KBa3Bi4O12 (R-3m) by r²SCAN → enthalpy of formation -1.82 eV per atom